First-principles data

1. VMnCd in I4mm: MACE-MPA-0 (machine-learned potential) (remark: without LO-TO splitting) highest zone-center phonon frequency 197 cm-1
2. NiAs-type NbS, under uniaxial strain of +2% in the [1$\bar{1}$00] direction, other dimensions fixed: DFT-LDA (remark: without LO-TO splitting) highest zone-center phonon frequency 393 cm-1
3. C54 TiSi$_2$ in Fddd, uniaxially strained by +2.4% along [100]: HSE06 hybrid DFT (remark: without LO-TO splitting) highest zone-center phonon frequency 446 cm-1
4. VTiCN in R3m, at a pressure of 2.5 GPa: r2SCAN meta-GGA (remark: without LO-TO splitting) highest zone-center phonon frequency 724 cm-1
5. H$_2$HgNCl in Pmma, uniaxially strained by -0.5% along [010]: r²SCAN+D3(BJ) (remark: without LO-TO splitting) highest zone-center phonon frequency 3368 cm-1
6. PdSnSe$_4$ in C2/m: vdW-DF2 (remark: without LO-TO splitting) highest zone-center phonon frequency 208 cm-1
7. V$_4$Rh in I4/m: SevenNet-l3i5 (machine-learned potential) (remark: without LO-TO splitting) highest zone-center phonon frequency 214 cm-1
8. AuC$_2$N$_3$ in Cmcm, +2.4% biaxial strain parallel to (001), zero out-of-plane strain: rVV10 (remark: without LO-TO splitting) highest zone-center phonon frequency 2344 cm-1
9. In5AlP4Sb2 in P3m1, +0.75% uniaxial strain along [1-100]: r2SCAN meta-GGA (remark: without LO-TO splitting) highest zone-center phonon frequency 428 cm-1
10. Cs$_2$KMoBr$_6$ in Fm$\bar{3}$m: HSE06 hybrid DFT (remark: without LO-TO splitting) highest zone-center phonon frequency 224 cm-1
11. Sc$_2$InS in R$\bar{3}$m: HSE06 hybrid DFT (remark: without LO-TO splitting) highest zone-center phonon frequency 364 cm-1
12. Al$_3$PAs$_2$ in P3m1: r2SCAN meta-GGA (remark: without LO-TO splitting) highest zone-center phonon frequency 435 cm-1
13. PtAl$_7$ in Fm$\bar{3}$m: EAM (force field) (remark: without LO-TO splitting) highest zone-center phonon frequency 331 cm-1
14. Nb$_2$AlC in R3m: r2SCAN meta-GGA (remark: without LO-TO splitting) highest zone-center phonon frequency 632 cm-1
15. Pb$_2$MgSnTe$_4$ in P4mm, using the Pb$_2$CdSnTe$_4$ cell parameters: PET-OMat-S (machine-learned potential) (remark: without LO-TO splitting) highest zone-center phonon frequency 182 cm-1
16. NiAgTe in F-43m: PET-OMat-S (machine-learned potential) (remark: without LO-TO splitting) highest zone-center phonon frequency 175 cm-1
17. CsPbInCl$_6$ in P312, uniaxially strained by -2.4% along [11$\bar{2}$0]: DFT (PBEsol) (remark: without LO-TO splitting) highest zone-center phonon frequency 256 cm-1
18. Na$_2$CdZn$_3$AlGaO$_8$ in P1: r2SCAN meta-GGA (remark: without LO-TO splitting) highest zone-center phonon frequency 733 cm-1
19. Ti$_3$Mo$_4$ in R$\bar{3}$m: DFT (PBEsol) (remark: without LO-TO splitting) highest zone-center phonon frequency 259 cm-1
20. Li$_3$InAl$_2$S$_6$ in I$\bar{4}$: DFT (PBEsol) (remark: without LO-TO splitting) highest zone-center phonon frequency 470 cm-1
21. Zr$_2$AlC in R$\bar{3}$m: HSE06 hybrid DFT (remark: without LO-TO splitting) highest zone-center phonon frequency 587 cm-1
22. BaNiZnF$_6$ in P312: WC (remark: without LO-TO splitting) highest zone-center phonon frequency 441 cm-1
23. BeZnSnSiAs$_4$ in I$\bar{4}$: DFT (PBEsol) (remark: without LO-TO splitting) highest zone-center phonon frequency 489 cm-1
24. Ta$_2$PtCu$_3$ in R$\bar{3}$m: EAM (force field) (remark: without LO-TO splitting) highest zone-center phonon frequency 348 cm-1